Calculated properties

[PBEsol on HSE06 geometries] wurtzite AlN (P63mc), B on Al's site next to Sc on Al's site, charge +1, spin 1/2, about Cs symmetry, nucleus: Al with 4 N at 1.88 to 1.90 Å, 4.61 Å from the atom with the most spin, mean of 2 alike: e²qQ/h of ²⁷Al = -1.58 MHz, integrated spin magnetization in the atom's Voronoi volume = 0.005 electrons
[DD-PBE0 on HSE06 geometries] alpha-aluminium oxide (R-3c, #167), tantalum incorporated on the aluminum sublattice, charge +1, spin 1/2, about C1 symmetry, nucleus: Al with 6 O at 1.84 to 1.99 Å, 3.54 Å from the atom with the most spin: e²qQ/h of ²⁷Al = -3.50 MHz, integrated spin magnetization in the atom's Voronoi volume = 0.006 electrons